Calculated properties

tysonite lanthanum trifluoride in P-3c1 / hybrid DFT (HSE06) / calculated band gap: 9.78 eV [measured: band gap = 9.7 eV]
Sr3InGeN2 in P21/m / r2SCAN+rVV10 / volume: 23.5 A^3/atom
TlNp2S6 in Immm / time-dependent LDA / energy of the dominant peak in the electron energy-loss spectrum from time-dependent DFT: 18.7 eV
kyawthuite (BiSbO4) in C2/c / DFT (r2SCAN) / ε_∞ (r2SCAN): 4.84